How well do first-principles methods describe Y4Si3S12 (R3c)?

Band gap: calculated: r2SCAN 2.48 eV; HSE06 3.06 eV | expt.: 2.5 eV (trigonal)
Density: calculated: r2SCAN 3.42 g/cm³ | expt.: 3.5 g/cm³ (trigonal, X-ray density)